Q: What does LDA give for Sn8Ge4Pb3Si [P3m1] (remark: doubtful: it includes the strain energy of another functional's geometry)?
A: The ΔE_mix vs. P3m1 Sn2GeSi and P3m1 Sn2GePb is -4.216 meV per atom.